Computed values

Within WC, L10 CuNi is found to have a volume per atom of 10.8 A^3/atom.
Pb3Sn3S5Se (space group Cm) (-1.5% biaxial strain in the (001) plane) was studied in PET-OMat-S (machine-learned potential), where its volume per atom equals 26.4 A^3/atom.